crystal  symmetry  case  method  result
monoclinic hafnia  -  W_Hf-Mg_Hf  r2SCAN  relative energy of the most stable configuration found at 4.54 Å separation (q = 0, closest pair set to zero) 0.51 eV
monoclinic ZrO2  P21/c  Mg on Zr's site next to a vacancy of O  r2SCAN  relative energy of the most stable configuration found at 3.61 Å separation (q = 0, closest pair set to zero) 0.90 eV; relative energy of the most stable configuration found at 3.75 Å separation (q = 0, closest pair set to zero) 1.01 eV; relative energy of the most stable configuration found at 3.96 Å separation (q = 0, closest pair set to zero) 0.90 eV; relative energy of the most stable configuration found at 4.31 Å separation (q = 0, closest pair set to zero) 0.92 eV; relative energy of the most stable configuration found at 4.57 Å separation (q = 0, closest pair set to zero) 0.93 eV; relative energy of the most stable configuration found at 4.81 Å separation (q = 0, closest pair set to zero) 0.91 eV
gallium(III) nitride  -  P_N-Al_Ga  r2SCAN  relative energy of the most stable configuration found at 3.23 Å separation (q = 0, closest pair set to zero) -0.22 eV; relative energy of the most stable configuration found at 3.73 Å separation (q = 0, closest pair set to zero) -0.25 eV; relative energy of the most stable configuration found at 3.74 Å separation (q = 0, closest pair set to zero) -0.26 eV; relative energy of the most stable configuration found at 4.54 Å separation (q = 0, closest pair set to zero) -0.29 eV